harmonic transition-state theory on optB88-vdW//rev-vdW-DF2 predicts that the reaction Ru(cymene)* + O* → Ru* + cyclo[C(CH(CH3)2)CHCHC(CH3)(O)CHCH]* on Ru(10-15) (cymene: p-cymene) (remark: the same calculation in rev-vdW-DF2 missed its lab check on barriers; only an estimate, as no saddle converged) has a log10 of the forward rate constant in s⁻¹ (200 °C, per site at unit coverages) of -18.5, a log10 of the forward rate constant in s⁻¹ (300 °C, per site at unit coverages) of -13.1, a log10 of the forward rate constant in s⁻¹ (400 °C, per site at unit coverages) of -9.3 and a log10 of the backward rate constant in s⁻¹ (300 °C, per site at unit coverages) of 0.8.
harmonic transition-state theory on RPBE//rev-vdW-DF2 gives the bond-breaking step HCOOH* → HCOO* + H* on fluorine-precovered molybdenum (110), 10.7 F nm⁻² (lateral cell area: 1.12 nm²) (remark: the layer rearranges into a higher form than its reference, and a lower one may exist; the layer has a lower arrangement that the search missed; the barrier may be too high, as the path starts above the reactants' lowest state) a log10 of the forward rate constant in s⁻¹ (200 °C) of 7.7, a log10 of the forward rate constant in s⁻¹ (300 °C) of 8.8, a log10 of the forward rate constant in s⁻¹ (400 °C) of 9.6 and a log10 of the backward rate constant in s⁻¹ (300 °C, per site at unit coverages) of -0.2.